Computed values

Crystal & Space group & Theory & Result \\
\hline
C6H24B2CrN2 & C2/c & r2SCAN+rVV10 shifted to the HSE06 gap & static refractive index n(0) 1.59; electronic dielectric constant 2.52; refractive index at 589 nm 1.60; optical anisotropy Δn in the long-wavelength limit 0.027; birefringence (λ = 589 nm) 0.029; Abbe number V$_d$ 54 \\
Ag5 Ba1 Se4 & Immm & r2SCAN+rVV10 & real dielectric function ε$_1$(633 nm) 5.7; imaginary part of the dielectric function at 633 nm 2.4 \\